According to r2SCAN, an O vacancy in a stack of orthorhombic Hf0.5Zr0.5O2 between W(001) electrodes (2.0 angstrom from the electrode's outer atomic plane at interface no. 1, bonding partners 2 Hf and 1 W, 7.5×10¹³ per square centimetre) (remark: one site in one model) has a Bader electrons gained by the electrode from the defect of 0.78 and a closest W···Hf contact across the vacant site of 3.04 Å.

At the PBEsol level, C substituting for O in a stack of amorphous HfO2 sandwiched between TaN(001) electrodes, with 4.8 nm⁻² of excess O (2.0 angstrom from the electrode's outer atomic plane at interface no. 1, bonding partners 2 Hf and 1 Ta, 8.0×10¹³ per square centimetre) (remark: one site in one model) shows a Bader electrons gained by the electrode from the defect of -0.52 and a qB(C), the net Bader charge of -1.60 e.

According to LAK, Y on Zr's site in a stack of monoclinic ZrO2(010) between TiN(001) electrodes with 5.5 more O per nm² (2.9 Å from the electrode's outer plane at interface 1, at a site bonded to 7 O, 9.2×10¹³ per cm²) (remark: one site in one model) has a Bader electrons gained by the electrode from the defect of -0.41 and a qB(Y), the net Bader charge of 2.27 e.

At the r2SCAN level, the Cl_O substitution in the Ru(0001)/amorphous SiO2/Ru(0001) sandwich containing 1.1 extra O per nm² (2.1 angstrom from the electrode's outer atomic plane at interface no. 1, bonding partners 1 Ru and 1 Si, 10.5×10¹³ per square centimetre) (remark: one site in one model; the defect moves or rebonds away from this site) shows a Bader electrons gained by the electrode from the defect of 0.14, a nearest-neighbor distance of the Cl atom, to Ru of 2.46 Å and a qB(Cl), the net Bader charge of -0.47 e.

At the PBEsol level, H_O point defect in a-HfO2 sandwiched by Ru(0001) contacts (1.0 angstrom from the electrode's outer atomic plane at interface no. 1, bonding partners 3 Hf and 1 Ru, 10.5×10¹³ per square centimetre) (remark: one site in one model; the defect moves or rebonds away from this site) shows a Bader electrons gained by the electrode from the defect of 0.62 and a qB(H), the net Bader charge of -0.32 e.

According to r2SCAN, interstitial O in a stack of amorphous Al2O3 sandwiched between TiN(001) electrodes (separation of 1.9 Å from the electrode's top atomic plane facing interface 1, areal concentration 8.6×10¹³ cm⁻²) (remark: one site in one model; the defect moves or rebonds away from this site) has a Bader electrons gained by the electrode from the defect of -1.23, a nearest-neighbor distance of the O atom, to Al of 1.86 Å and a qB(O), the net Bader charge of -1.56 e.

According to LAK, oxygen vacancy in Mo(110)/amorphous Al2O3/Mo(110) capacitor stack (2.5 angstrom from the electrode's outer atomic plane at interface no. 2, bonding partners 2 Al and 1 Mo, 8.9×10¹³ per square centimetre) (remark: one site in one model; unstable Bader basins) has a Bader electrons gained by the electrode from the defect of 0.35.

At the r2SCAN level, Ti on Hf's site in a stack of monoclinic HfO2(010) between TiN(001) electrodes (10.6 Å from the electrode's outer plane at interface 1, in the monoclinic HfO2, at a site bonded to 7 O, 9.4×10¹³ per cm²) (remark: one site in one model; a level is partly filled, so the charge isn't a whole one) shows a Bader electrons gained by the electrode from the defect of -0.42 and a qB(Ti), the net Bader charge of 2.07 e.

At the LAK level, interstitial O in a stack of amorphous Al2O3 between Ru(0001) electrodes (1.4 Å from the electrode's outer plane at interface 1, 10.5×10¹³ per cm²) (remark: one site in one model) shows a Bader electrons gained by the electrode from the defect of -1.06 and a qB(O), the net Bader charge of -1.38 e.

At the r2SCAN level, N_O point defect in a-Al2O3 sandwiched by Pt(111) contacts (1.1 angstrom from the electrode's outer atomic plane at interface no. 1, bonding partners 2 Al and 1 Pt, 9.9×10¹³ per square centimetre) (remark: one site in one model; the defect moves or rebonds away from this site) shows a Bader electrons gained by the electrode from the defect of -0.02, a nearest-neighbor distance of the N atom, to Al of 1.92 Å and a qB(N), the net Bader charge of -1.07 e.

At the r2SCAN level, an oxygen vacancy in an O-excess (5.6 nm⁻²) stack of monoclinic HfO2(010) between W(110) electrodes (1.9 angstrom from the electrode's outer atomic plane at interface no. 2, bonding partners 2 Hf and 1 W, 9.4×10¹³ per square centimetre) (remark: one site in one model) shows a Bader electrons gained by the electrode from the defect of 0.83 and a closest W···Hf contact across the vacant site of 3.22 Å.

According to LAK, interstitial F in an amorphous SiO2 stack with Mo(110) electrodes on both sides and 1.8 extra O per nm² (separation of 1.7 Å from the electrode's top atomic plane facing interface 1, areal concentration 8.9×10¹³ cm⁻²) (remark: one site in one model) has a Bader electrons gained by the electrode from the defect of -0.70 and a qB(F), the net Bader charge of -0.75 e.